Computed values

crystal; symmetry; case; theory; remark; result; observed
AgCuAl2 intermetallic; P4mm, no. 99; (110)-oriented surface, 7.9 Å thick film; GGA-PBEsol; -; calculated band gap 0.00 eV; -
lithium arsenide Li3As; Pm-3m, no. 221; -; GGA-PBEsol; -; "lattice constant a 3.934 Å; density 2.612 g/cm³; mean distance to the nearest neighbour 2.782 Å; shortest distance between two atoms 2.782 Å"; Li3As (Na3As type, P63/mmc): density = 2.42 g/cm³
hafnium zirconium silicide HfZrSi2; P21/m, no. 11; (100)-oriented surface, 15.9 Å thick film; r²SCAN; doubtful: it includes the strain energy of another functional's geometry; surface energy 1.90 J/m²; -
GeSi3O8; C2, no. 5; neutral vacancy on the Si sublattice (V_Si) (site 2 of 2), supercell size: 24 atoms, reference: pure elements; r²SCAN; -; defect formation energy 16.73 eV; -
anti-CdI2-type Ti2O; -; (11-20)-oriented surface, 4.5 Å thick film; GGA-PBE; -; surface energy 2.07 J/m²; -
SrPb3; Pm-3m; -; WC; doubtful; density of states within about 0.4 eV of the Fermi level 0.458 states/eV per atom; -
Cd3Hg3Be2Zn4S12; Cm, no. 8; -; PET-OMat-S+D3(BJ) (machine-learned potential); -; "transverse speed of sound in a polycrystal 2.079 km/s; elastic Debye temperature 251.2 K"; -
In3GaPSbAs2; Pm, no. 6; -; PET-OMAD-S (machine-learned potential); -; "shear modulus (Hill average) 25.18 GPa; Young's modulus (Hill average) 65.36 GPa; highest zone-centre vibration of the computed cell 309.0 cm⁻¹; energy of mixing from In3GaPAs3 and In3GaPSb3 in the Pmm2 structure 11.24 meV/atom; Poisson's ratio (Hill average) 0.298; Vickers hardness (empirical estimate) 3.802 GPa"; -
Al2PAs; P3m1, no. 156; C replacing P (C_P) (site 3 of 3), site fraction 1/12; optB88-vdW; -; "calculated widest gap near the Fermi level 1.465 eV; calculated gap between filled and empty levels 0.000 eV"; -
TiO; P-62m; (10-10) surface, 11.4 Å film; PBE+rVV10L+U; -; work function 3.88 eV; TiO (phase not stated): work function = 4.7 eV (photoemission spectroscopy)
magnesium copper oxide MgCuO3; R-3, no. 148; -; GGA-PBE; -; net moment 0.20 μB per atom; -
FeCo2; -; (0001) film, about 12 Å thick ({111} on the underlying cubic axes); GGA-PBE; -; "density of states within about 0.2 eV of the Fermi level 1.262 states/eV per atom; spin polarisation near the Fermi level -73.46 %; largest spin moment on one atom 2.511 μB"; -